Calculated properties

DFT (PBE) predicts that neutral V_O (next to 1 Sc and 2 Sn) in Sc₄SnO₈ (space group C2/m, #12) (26-atom cell, from the pure elements) has a formation energy of 4.2 eV. r2SCAN+rVV10 predicts that a neutral Cu vacancy (next to 12 Cu) in CuPt (space group P4/mmm) (24-atom cell, Pt-rich) (remark: doubtful: it includes the strain energy of another functional's geometry) has a formation energy of 1.3 eV. DFT-LDA predicts that a neutral Se-on-Te antisite (site 1 of 2) in Cd6S3SeTe2 (space group P3m1) (36-atom cell, from the pure elements) has a formation energy of -0.5 eV. DFT-LDA gives neutral V_Nb (site 4 of 4) in Ta₂Nb₄C₃ (space group Cm, #8) (27-atom cell, from the pure elements) a formation energy of 5.1 eV.